Computed values

Ge2N2O [Cmc2_1, #36] / MACE-MPA-0 (machine-learned potential) / K_0: 81 GPa
MgKCsS2 [P-4m2, #115] / PBEsol / K_0: 30 GPa
hcp Pd [P63/mmc] / PET-OMat-S (machine-learned potential) / K_0: 159 GPa [lab value: Pd (fcc, Fm-3m): bulk modulus 189 GPa (293 K, adiabatic)]
Zn2SbI [P3m1, #156] / LDA / K_0: 35 GPa
AlSnCu [Fmmm, #69] / PET-MAD-S 1.6 (machine-learned potential) / K_0: 87 GPa
ordered Si0.5Sn0.5 [Pmma, #51] / LDA / K_0: 63 GPa
MoNbTiSi6 [P2, #3] / MACE-MPA-0 (machine-learned potential) / K_0: 218 GPa
L12 Zn3Mn [Pm-3m, #221] / r2SCAN (remark: not the ground state; doubtful) / K_0: 91 GPa